Simulation summary

| formula | system | theory | remark | result |
|---|---|---|---|---|
| reaction of [In(H2O)6]³⁺ with C3H4N2 in water to yield [In(C3H4N2)(H2O)5]³⁺ and H2O | ligand, in any protonation state: pyrazole | LC-ωPBE-D3(BJ)/SMD//B3LYP-D4 with no outer waters | the same calculation in ωB97M-V/SMD missed its lab check; the method's mean absolute error on like measurements is 8.8 log units; a structure keeps a stray imaginary mode | log10 of the association constant at 25 °C 4.1 |
| the aqueous equilibrium [Cu(H2O)4]⁺ + CHN4⁻ ⇌ [Cu(CHN4)(H2O)2] + 2 H2O | ligand, in any protonation state: tetrazolate | ωB97M-V/C-PCM//B3LYP-D4 with no outer waters | the same calculation in ωB97M-V/SMD missed its lab check; a structure keeps a stray imaginary mode | log10 of the association constant at 25 °C 8.3 |
| aqueous equilibrium [CuF3(H2O)3]⁻ + F⁻ ⇌ [CuF4(H2O)]²⁻ + 2 H2O | - | r2SCAN-D4/SMD//B3LYP-D4 with 12 explicit outer waters | the same calculation in ωB97M-V/SMD missed its lab check; the method's mean absolute error on like measurements is 1.9 log units | log10 of the association constant at 25 °C -1.1 |
| ligand exchange reaction [Pt(H2O)4]²⁺ + C2H3N3 → [Pt(C2H3N3)(H2O)3]²⁺ + H2O in water | ligand, in any protonation state: 1,2,4-triazole | ωB97M-V/SMD//B3LYP-D4 with 12 explicit outer waters plus a DLPNO-CCSD(T) correction found without them | the same calculation in ωB97M-V/SMD missed its lab check; the method's mean absolute error on like measurements is 2.3 log units | log10 of the association constant at 25 °C 11.6 |
| conversion of aqueous [Cu(H2O)6]²⁺ to [Cu(C3H4N2)(OH)(H2O)3]⁺ with uptake of one C3H3N2⁻ and loss of 2 H2O | ligand, in any protonation state: imidazole | ωB97M-V/C-PCM//B3LYP-D4 with no outer waters | the same calculation in ωB97M-V/SMD missed its lab check | log10 of the association constant at 25 °C 21.1 |
| conversion of aqueous [In(C2H4NO2)(H2O)4]²⁺ to [In(C2H4NO2)2(H2O)2]⁺ with uptake of one C2H4NO2⁻ and loss of 2 H2O | ligand, in any protonation state: glycinate | ωB97M-V/SMD//B3LYP-D4 with no outer waters | this method missed its lab check; the method's mean absolute error on like measurements is 8.1 log units | log10 of the association constant at 25 °C 16.3; standard Gibbs energy of reaction (ΔrG°) at 25 °C -93.2 kJ/mol |
| reaction of [Ga(H2O)6]³⁺ with CH4N2O in water to yield [Ga(CH4N2O)(H2O)5]³⁺ and H2O | ligand, in any protonation state: urea | ωB97M-V/SMD//B3LYP-D4 with no outer waters | this method missed its lab check; the method's mean absolute error on like measurements is 8.1 log units | log10 of the association constant at 25 °C 2.9; standard Gibbs energy of reaction (ΔrG°) at 25 °C -16.6 kJ/mol |
| aqueous complex formation ([Mn(H2O)6]^2+ + C3H2O4^2- = [Mn(C3H2O4)(H2O)4] + 2 H2O) | ligand, in any protonation state: malonate | ωB97M-V/C-PCM//B3LYP-D4 with no outer waters | the same calculation in ωB97M-V/SMD missed its lab check | log10 of the association constant at 25 °C 18.9 |
| aqueous complex formation ([Cd(H2O)7]^2+ + HPO4^2- = [Cd(HPO4)(H2O)5] + 2 H2O) | ligand, in any protonation state: phosphate | ωB97M-V/SMD//B3LYP-D4 with 12 explicit outer waters plus a DLPNO-CCSD(T) correction found without them | the same calculation in ωB97M-V/SMD missed its lab check; the method's mean absolute error on like measurements is 2.3 log units | log10 of the association constant at 25 °C 5.1 |
| the aqueous equilibrium [Co(H2O)6]³⁺ + C3H4N2 ⇌ [Co(C3H4N2)(H2O)5]³⁺ + H2O | ligand, in any protonation state: imidazole | r2SCAN-D4/SMD//B3LYP-D4 with 12 explicit outer waters | the same calculation in ωB97M-V/SMD missed its lab check; the method's mean absolute error on like measurements is 1.9 log units; a ligand is largely a radical, so the oxidation state is only formal; a species may have a lower form | log10 of the association constant at 25 °C -9.6 |
| conversion of aqueous [Ni(H2O)6]²⁺ to [Ni(C3H6NO3)(H2O)4]⁺ with uptake of one C3H6NO3⁻ and loss of 2 H2O | ligand, in any protonation state: L-serinate | r2SCAN-D4/SMD//B3LYP-D4 with no outer waters | the same calculation in ωB97M-V/SMD missed its lab check; the method's mean absolute error on like measurements is 8.8 log units | log10 of the association constant at 25 °C 15.1 |
| equilibrium [MnF3(H2O)3](aq) + F⁻(aq) ⇌ [MnF4(H2O)2]⁻(aq) + H2O | - | r2SCAN-D4/SMD//B3LYP-D4 with no outer waters | the same calculation in ωB97M-V/SMD missed its lab check; the method's mean absolute error on like measurements is 8.8 log units | log10 of the association constant at 25 °C 16.0 |
| substitution of F⁻ for H2O in [RuF2(H2O)4]⁺ to form [RuF3(H2O)3] in aqueous solution | - | r2SCAN-D4/SMD//B3LYP-D4 with 12 explicit outer waters | the same calculation in ωB97M-V/SMD missed its lab check; the method's mean absolute error on like measurements is 1.9 log units | log10 of the association constant at 25 °C -1.2 |
| the aqueous equilibrium [In(H2PO4)(H2O)5]²⁺ + H2PO4⁻ ⇌ [In(H2PO4)2(H2O)4]⁺ + H2O | ligand, in any protonation state: phosphate | r2SCAN-D4/SMD//B3LYP-D4 with 12 explicit outer waters | the same calculation in ωB97M-V/SMD missed its lab check; the method's mean absolute error on like measurements is 1.9 log units | log10 of the association constant at 25 °C 1.3 |
| complex formation equilibrium [Ga(H2O)6]³⁺ + C3H2O4²⁻ ⇄ [Ga(C3H2O4)(H2O)4]⁺ + 2 H2O in aqueous medium | ligand, in any protonation state: malonate | ωB97M-V/SMD//B3LYP-D4 with no outer waters | this method missed its lab check; the method's mean absolute error on like measurements is 8.1 log units | log10 of the association constant at 25 °C 24.9; standard Gibbs energy of reaction (ΔrG°) at 25 °C -142.3 kJ/mol |
| conversion of aqueous [Cd(H2O)7]²⁺ to [Cd(C3H3N2)(H2O)5]⁺ with uptake of one C3H3N2⁻ and loss of 2 H2O | ligand, in any protonation state: pyrazole | PBE0-D3(BJ)/SMD//B3LYP-D4 with no outer waters | the same calculation in ωB97M-V/SMD missed its lab check; the method's mean absolute error on like measurements is 8.8 log units | log10 of the association constant at 25 °C 14.9 |
| aqueous equilibrium [Zr(H2O)8]⁴⁺ + Cl⁻ ⇌ [ZrCl(H2O)7]³⁺ + H2O | - | PBE0-D3(BJ)/SMD//B3LYP-D4 with no outer waters | the same calculation in ωB97M-V/SMD missed its lab check; the method's mean absolute error on like measurements is 8.8 log units | log10 of the association constant at 25 °C 8.7 |
| the aqueous equilibrium [In(H2O)6]³⁺ + C2H2N3⁻ ⇌ [In(C2H3N3)(OH)(H2O)4]²⁺ + H2O | ligand, in any protonation state: 1,2,4-triazole | ωB97M-V/SMD//B3LYP-D4 with 12 explicit outer waters | this method missed its lab check; the method's mean absolute error on like measurements is 1.8 log units | log10 of the association constant at 25 °C 8.0; standard Gibbs energy of reaction (ΔrG°) at 25 °C -45.9 kJ/mol |
| complex formation equilibrium [Al(H2O)6]³⁺ + C3H2O4²⁻ ⇄ [Al(C3H2O4)(H2O)4]⁺ + 2 H2O in aqueous medium | ligand, in any protonation state: malonate | ωB97M-V/SMD//B3LYP-D4 with no outer waters | this method missed its lab check; the method's mean absolute error on like measurements is 8.1 log units | log10 of the association constant at 25 °C 25.5; standard Gibbs energy of reaction (ΔrG°) at 25 °C -145.7 kJ/mol |
| the aqueous equilibrium [Cu(H2O)6]²⁺ + C7H4O3²⁻ ⇌ [Cu(C7H4O3)(H2O)4] + 2 H2O | ligand, in any protonation state: salicylate | ωB97M-V/C-PCM//B3LYP-D4 with no outer waters | the same calculation in ωB97M-V/SMD missed its lab check | log10 of the association constant at 25 °C 33.8 |
| the aqueous equilibrium [Cu(H2O)6]²⁺ + N2H4 ⇌ [Cu(N2H4)(H2O)5]²⁺ + H2O | ligand, in any protonation state: hydrazine | LC-ωPBE-D3(BJ)/SMD//B3LYP-D4 with no outer waters | the same calculation in ωB97M-V/SMD missed its lab check; the method's mean absolute error on like measurements is 8.8 log units | log10 of the association constant at 25 °C 9.6 |
| substitution of Cl⁻ for H2O in [AuCl2(H2O)2]⁺ to form [AuCl3(H2O)] in aqueous solution | - | ωB97M-V/SMD//B3LYP-D4 with 12 explicit outer waters plus a DLPNO-CCSD(T) correction found without them | the same calculation in ωB97M-V/SMD missed its lab check; the method's mean absolute error on like measurements is 2.3 log units | log10 of the association constant at 25 °C 4.8 |
| the aqueous equilibrium [RuF4(H2O)2] + F⁻ ⇌ [RuF5(H2O)]⁻ + H2O | - | r2SCAN-D4/SMD//B3LYP-D4 with 12 explicit outer waters | the same calculation in ωB97M-V/SMD missed its lab check; the method's mean absolute error on like measurements is 1.9 log units | log10 of the association constant at 25 °C -0.3 |
| conversion of aqueous [Pb(H2O)6]²⁺ to [Pb(CH2N5)(H2O)4]⁺ with uptake of one CH2N5⁻ and loss of 2 H2O | ligand, in any protonation state: 5-aminotetrazolate | DLPNO-CCSD(T)/CBS//B3LYP-D4 plus ωB97M-V/SMD solvation with no outer waters | the same calculation in ωB97M-V/SMD missed its lab check; the method's mean absolute error on like measurements is 9.5 log units | log10 of the association constant at 25 °C 5.4 |